1. MoPt<sub>2</sub>Si<sub>3</sub> in Pmc2<sub>1</sub>, No. 26, after r2SCAN structural relaxation, unit cell with a < c < b: r2SCAN a-axis ρ₀λ figure of merit in the constant-mean-free-path approximation 20.6 ×10⁻¹⁶ Ω m², product of bulk resistivity and electron mean free path for current along b, with constant mean free path 52.0 ×10⁻¹⁶ Ω m², (ρ₀λ)_c, constant mean free path 18.7 ×10⁻¹⁶ Ω m², resistivity × mean free path (constant MFP, based on direction-averaged conductivity) 24.8 ×10⁻¹⁶ Ω m²
2. Cu<sub>2</sub>Mo<sub>3</sub>Se<sub>4</sub> in P-1, No. 2, r2SCAN-optimized geometry with lattice parameters a < b < c: r2SCAN + spin-orbit coupling resistivity × mean free path (constant MFP, based on direction-averaged conductivity) 80.5 ×10⁻¹⁶ Ω m²
3. Sr<sub>4</sub>Bi<sub>3</sub> in I-43d, No. 220, after r2SCAN structural relaxation: PBEsol (remark: without dispersion, so weakly bound layers or chains may lie too far apart) ρ₀λ product (constant mean free path approximation) 40.9 ×10⁻¹⁶ Ω m²
4. LuPt<sub>2</sub>Si<sub>2</sub> in I4/mmm, No. 139, after r2SCAN structural relaxation: LAK a-axis ρ₀λ figure of merit in the constant-mean-free-path approximation 12.7 ×10⁻¹⁶ Ω m², (ρ₀λ)_c, constant mean free path 9.29 ×10⁻¹⁶ Ω m², resistivity × mean free path (constant MFP, based on direction-averaged conductivity) 11.3 ×10⁻¹⁶ Ω m²